Calculated properties

| crystal | system | method | remark | relative enthalpy ΔH at 298 K (isolated reactants taken as zero) [kJ mol⁻¹] |
|---|---|---|---|---|
| pre-reaction complex in the gas-phase reaction of WCl5 with Si(OH)(OSiH3)3 to give W(OSi(OSiH3)3)Cl4 and HCl | doublet; second reactant: a molecular model of a lone silanol; surface modeled: silica | PBE0-D3(BJ)//ωB97X-D3(BJ) | not checked against measurements; strong spin-orbit coupling is left out | -83.5 |
| the reactant complex of the gas-phase ligand exchange Cu(P(CH3)3)(acac) + AlH3 → CuH(P(CH3)3) + AlH2(acac) | singlet; acac: acetylacetonate | PW6B95-D3(BJ)//ωB97X-D3(BJ) | not checked against measurements | -152.6 |
| reactant-side complex (gas-phase ligand exchange, MoOCl4 + AlH(CH3)2 → MoH(O)Cl3 + Al(CH3)2Cl) | calculated as a singlet | PBE0-D3(BJ)//ωB97X-D3(BJ) | not checked against measurements | -38.7 |
| the reactant complex of the gas-phase protolysis HfCl4 + N2H4 → Hf(NH2NH)Cl3 + HCl | singlet | ωB97M-V//ωB97X-D3(BJ) | not checked against measurements | -114.0 |
| intermediate of the gas-phase ligand exchange Al(N(CH3)2)3 + AlH3 → AlH(N(CH3)2)2 + AlH2(N(CH3)2) | singlet spin state, old bonds retained alongside the new | PBE0-D3(BJ)//ωB97X-D3(BJ) | not checked against measurements | -179.2 |
| exit-channel complex of the gas-phase Ga(CH3)3 + AlI3 → Ga(CH3)2I + Al(CH3)I2 ligand exchange | calculated as a singlet | r²SCAN-D4//ωB97X-D3(BJ) | not checked against measurements | -131.2 |
| intermediate complex in the ligand exchange WF6 + AlCl3 → WClF5 + AlCl2F in the gas phase | singlet spin state, old bonds retained alongside the new | PBE0-D3(BJ)//ωB97X-D3(BJ) | not checked against measurements | -21.9 |
| reactant complex of the gas-phase reaction Mo(MeCp)(CO)2(NO) + C6H5OH → Mo(OC6H5)(CO)2(NO) + MeCpH | singlet; second reactant: a molecular model of a phenolic hydroxyl; surface modeled: an oxidised carbon mask, or a resist; MeCpH: 1-methylcyclopentadiene | r²SCAN-D4//ωB97X-D3(BJ) | not checked against measurements | -32.8 |
| reactant complex of the gas-phase reaction HN(CH3)2 + Si(OH)3(Si(OH)3) → SiH(OH)3 + Si(OH)3(N(CH3)2) | singlet; second reactant: a molecular model of an oxygen vacancy, which is an Si-Si bond; surface modeled: silica | ωB97M-V//ωB97X-D3(BJ) | not checked against measurements | -47.3 |
| encounter complex in the gas-phase protolytic reaction of Al(CH3)3 with CH3OH yielding Al(CH3O)(CH3)2 and CH4 | calculated as a singlet | PBE0-D3(BJ)//ωB97X-D3(BJ) | not checked against measurements | -75.8 |
| pre-reactive complex in the gas-phase reaction of MoF6 with Si(NH2)(OSiH3)3 to give Mo(NH2)F5 and SiF(OSiH3)3 | singlet; second reactant: a molecular model of an amino group on oxide; surface modeled: silicon oxynitride | ωB97M-V//ωB97X-D3(BJ) | not checked against measurements | -47.2 |
| the product complex of the gas-phase reaction Hf(CH3)2Cp2 + SiF(OSiH3)3 → Hf(CH3)Cp2F + Si(CH3)(OSiH3)3 | singlet; second reactant: a molecular model of a fluoride; surface modeled: silica | r²SCAN-D4//ωB97X-D3(BJ) | not checked against measurements | -108.3 |
| the reactant complex of the gas-phase protolysis CuCl + (CH3)2NNH2 → Cu(CH3N(CH3)NH) + HCl | singlet | PBE0-D3(BJ)//ωB97X-D3(BJ) | not checked against measurements | -165.8 |
| the reactant complex of the gas-phase insertion SiBr4 + SiH2 → SiH2BrSiBr3 | singlet | ωB97M-V//ωB97X-D3(BJ) | not checked against measurements | -28.5 |
| reactant complex of the gas-phase reaction Hf(CH3)2Cp2 + SiF(OH)(OSiH3)2 → Hf(OSiF(OSiH3)2)(CH3)Cp2 + CH4 | singlet; second reactant: a molecular model of a silanol beside a fluoride; surface modeled: silica | ωB97M-V//ωB97X-D3(BJ) | not checked against measurements | -27.9 |
| the reactant complex of the gas-phase oxidative addition Rh(acac)(CO) + CH3OH → RhH(CH3O)(acac)(CO) | singlet; acac: acetylacetonate | ωB97M-V//ωB97X-D3(BJ) | not checked against measurements | -109.3 |
| the product complex of the gas-phase reaction Al(CH3CH(CH3)O)(CH3)2 + B(OH)(OSiH3)2 → Al(OB(OSiH3)2)(CH3)2 + CH3CH(CH3)OH | singlet; second reactant: a molecular model of boron's hydroxyl; surface modeled: silica | PBE0-D3(BJ)//ωB97X-D3(BJ) | not checked against measurements | -136.4 |
| intermediate of the gas-phase oxidative addition Ru(acac)2(CO) + SiH4 → RuH(SiH3)(acac)2(CO) | singlet, with both the old and the new bonds; acac: acetylacetonate | r²SCAN-D4//ωB97X-D3(BJ) | not checked against measurements | -87.3 |
| exit-channel complex of the gas-phase WCl6 + Zn(C2H5)2 → W(C2H5)Cl5 + Zn(C2H5)Cl ligand exchange | calculated as a singlet | PW6B95-D3(BJ)//ωB97X-D3(BJ) | not checked against measurements | -105.0 |
| the reactant complex of the gas-phase oxidative addition Ir(MeCp) + NH3 → IrH(MeCp)(NH2) | triplet | ωB97M-V//ωB97X-D3(BJ) | not checked against measurements; strong spin-orbit coupling is left out | -155.9 |
| the product complex of the gas-phase protolysis Ir(CH2CHCH2)(CO)3 + HCl → IrCl(CO)3 + CH3CHCH2 | singlet | PW6B95-D3(BJ)//ωB97X-D3(BJ) | not checked against measurements | -89.0 |
| exit-channel complex of the gas-phase RuCl2(CO)3 + AlH3 → RuHCl(CO)3 + AlH2Cl ligand exchange | calculated as a singlet | PBE0-D3(BJ)//ωB97X-D3(BJ) | not checked against measurements | -358.0 |
| intermediate structure in the gas-phase conversion of Co(CH2CHCH2)(CO)2 and H2 into CoH2(CH2CHCH2)(CO)2 by oxidative addition | singlet spin state, old bonds retained alongside the new | ωB97M-V//ωB97X-D3(BJ) | not checked against measurements | -1.6 |
| the product complex of the gas-phase ligand exchange SiH2Cl2 + Al(CH3)3 → SiHCl2CH3 + AlH(CH3)2 | singlet | PBE0-D3(BJ)//ωB97X-D3(BJ) | not checked against measurements | -51.2 |